Computed values

With TASK, we obtain for an O vacancy with added 2 H near the interface of Al2O3 on As-terminated GaAs(001) (1.8 Å into the amorphous Al2O3 from interface 1, the upper As-terminated (001) face of GaAs against Al2O3) (remark: one site in one model; one charge is only metastable; the passivant doesn't stay bonded at the defect; its depth differs with its charge; the same calculation in HSE06 missed its lab check) an energy of the +2/0 transition level relative to the valence-band edge of GaAs of -2.13 eV and an energy of the +1/0 transition level relative to the valence-band edge of GaAs of -4.82 eV.